{"formula": "hexagonal La2O3", "sg": "P-3m1", "case": "Sc on La's site, charge -1, spin 1/2, about Cs symmetry", "xc": "r²SCAN on HSE06 geometries", "remark": "the cell is far too small for this state", "total lanthanum spin population [electrons]": 0.54, "total oxygen spin population [electrons]": 0.45, "total scandium spin population [electrons]": 0.01}
{"formula": "baddeleyite (ZrO2)", "case": "defect pair of La replacing Zr and N replacing O (La_Zr–N_O), q = -1, S = 1/2, 4-fold coordinated O site with a mean Zr–O distance of 2.21 Å, approximate C1 symmetry", "xc": "DD-PBE0 on HSE06 geometries", "remark": "this charge is never the stable one", "total lanthanum spin population [electrons]": 0.05, "total nitrogen spin population [electrons]": 0.81, "total oxygen spin population [electrons]": 0.15, "total zirconium spin population [electrons]": -0.01}